RbPaO3 (Fd-3m) was studied in r²SCAN+rVV10, where its magnetic moment equals 0.00 μB per atom.

YRh2Ge2 (I4/mmm) was studied in r2SCAN, where its magnetic moment equals 0.00 μB per atom.

AgBe71 (P-62m) was studied in r2SCAN, where its magnetic moment equals 0.00 μB per atom.

PbTi3O8 (P-421m) was studied in r²SCAN+rVV10, where its magnetic moment equals 0.00 μB per atom.

LiZn4Po5 (I-4) was studied in r²SCAN+rVV10, where its magnetic moment equals 0.00 μB per atom.

Within r2SCAN, NaCl-type zinc(II) sulfide is found to have a magnetic moment of 0.00 μB per atom.

Within r2SCAN, CaGeSi3O9 (P-6c2) is found to have a magnetic moment of 0.00 μB per atom.

Within r2SCAN, CsBaPd4As4 (P4/mmm) is found to have a magnetic moment of 0.00 μB per atom.

Within r²SCAN+rVV10, PbB2TeO6 (R-3) is found to have a magnetic moment of 0.00 μB per atom.

Within r²SCAN+rVV10, CdAs2O6 (cadmium metaarsenate) (P-31m) is found to have a magnetic moment of 0.00 μB per atom.

α-quartz-type gallium(III) arsenate (P3121) was studied in r²SCAN+rVV10, where its magnetic moment equals 0.00 μB per atom.

HfBrCl (P3m1) was studied in r²SCAN+rVV10, where its magnetic moment equals 0.00 μB per atom.

Pa2NiGa4Sb2 (I4/mmm) was studied in r2SCAN, where its magnetic moment equals 0.00 μB per atom.

Within rev-vdW-DF2, Nb2CCl2 (R-3m) is found to have a magnetic moment of 0.00 μB per atom.

Sr2Cu2O5 (Pmmm) was studied in r2SCAN, where its magnetic moment equals 0.00 μB per atom.

Fe2TiGa (Fm-3m) was studied in r2SCAN, where its magnetic moment equals 0.92 μB per atom.

LiPaO3 (Immm) was studied in r²SCAN+rVV10, where its magnetic moment equals 0.00 μB per atom.

Within r²SCAN+rVV10, BaBe2O3 (R-3m) is found to have a magnetic moment of 0.00 μB per atom.

Within r2SCAN, CaNd2Pd2 (C2/m) (remark: 4f moments left out) is found to have a magnetic moment of 0.11 μB per atom.

PbAcI (P-3m1) was studied in r²SCAN+rVV10, where its magnetic moment equals 0.00 μB per atom.

Rh3AsTe3 (Cm) was studied in PBE, where its magnetic moment equals 0.00 μB per atom.

PbGeS2 (P21/m) was studied in rev-vdW-DF2, where its magnetic moment equals 0.00 μB per atom.

Y5Pd2Cd (I4/mcm) was studied in r2SCAN, where its magnetic moment equals 0.09 μB per atom.

CsBeBN2 (Cc) was studied in r²SCAN+rVV10, where its magnetic moment equals 0.00 μB per atom.